Calculated properties

RPBE on rescaled r2SCAN geometries predicts that a F interstitial defect in CoSi2 in Fm-3m (another low site, F next to 2 Si, host Co displaced off the lattice sites, 1.07 Å from the nearest ideal Co site) (remark: not checked against measurements) has a ΔE vs. r2SCAN ground-state site (F coordinated by 2 Si, off-site host Co), excl. ZPE of 0.06 eV.
LDA on r2SCAN+rVV10 geometries predicts that a polar o-phase (Pca21) HfO2 (001) film with 6 layers of metal ions and vacuum on both sides (polar axis c, 1×2 cell, with 2 × (OH⁻ added on the positive face and H⁺ added on the negative face), doped with 1 Mg for Hf and 1 O vacancy per 52 Å² cell, dopants in the outermost cation layer at the polarization's positive face) (remark: the same calculation in r2SCAN+rVV10 missed its lab check; the doped film is only metastable with the dopants in the middle; includes a lasting rearrangement of the host with the dopants in the middle; includes a rearrangement of a face with the dopants in the middle) has an energy of segregation from the centre of the film (negative if favourable) of -0.100 eV per Mg.
HSE gives a Fe interstitial defect neighboring a substitutional Ge dopant in c-Si (net spin 3 μB at charge +1 and 2 μB at charge 0) (remark: the pair isn't bound at some charges) a generalized coordinate change ΔQ, charge states +1/0 of 1.09 amu^½ Å and a peak atomic displacement for the +1/0 charge-state pair of 0.10 Å.
rev-vdW-DF2 gives the band of the symmetric Hf-N stretch of N bonded to two C and Hf (mixed with the rock of CH3 bonded to N; symmetric N-C stretch of CH3 bonded to N; one mode per cell) at the reacting site after the step Mg-O-H* + Hf(NMe2)4 → Mg-O-Hf(NMe2)3* + HNMe2 (earlier: MgCp2 binds at O-H and loses Cp as CpH, then H2O replaces the grafted group's Cp with OH, releasing CpH) on α-cristobalite SiO2(101) slab bearing 4.9 single silanols (≡Si-OH) per square nanometer of surface (1.6 nm² cell) (remark: not checked against measurements; the product may have lower forms) a surface-normal component of the infrared intensity per cell of 10 km/mol.
RPBE on r2SCAN geometries gives Fe diffusing by the vacancy mechanism in Re in P63/mmc (on Re's site, paired with a vacancy of Re) a magnetic moment of the iron atom in the minimum-energy configuration of 1.39 Bohr magnetons.
HISS gives C on O's site with added H near the interface of amorphous Al2O3 on β-Ga2O3(-201) (0.8 Å into the β-Ga2O3 from interface 1) (remark: one site in one model; the passivant doesn't stay bonded at the defect; includes a wider rearrangement of the stack; an unsure charge correction; the same calculation in HSE06 missed its lab check) an ε(+5/+1) − E_VBM(β-Ga2O3) of 3.41 eV.
PBEsol on r2SCAN geometries predicts that interstitial P in amorphous Ti42Si8N50 (relaxed from the largest voids, mean over sites) (remark: the same calculation in r2SCAN missed its lab check; a learned potential made the glass; other atoms move most in some hops; the glass settled further at some sites; single hops understate the barrier to diffusion) has a migration barrier of the lowest-energy single hop, relative to its starting site of 1.31 eV and a solution energy at the saddle point of the lowest-barrier hop, relative to bulk P of 0.99 eV.
r²SCAN gives an isolated 0.7 nm thick (001) slab of Pt2Si in I4/mmm (5 atomic layers, both faces Si-terminated) a density of states at the Fermi level of 0.380 states/(eV atom).